formula; case; method; shortest bond of Zr (at its best place at the wall) [Å]; Bader charge of Zr (at its best place at the wall) [e]; shortest bond of Zr (in its preferred domain) [Å]; Bader charge of Zr (in its preferred domain) [e]
Zr impurity replacing Hf at the 180° DW on (110) in the polar o-phase (Pca2_1) of Hf0.5Zr0.5O2; with the tetragonal pattern reversed and the polar layers in register, cations ordered in planes that alternate along c, charge 0, defect at (0.5, 0.5, 0) of the non-polar parent's cell, one defect per 74 Å² of wall; r2SCAN+rVV10; 2.03; 2.68; 2.04; 2.69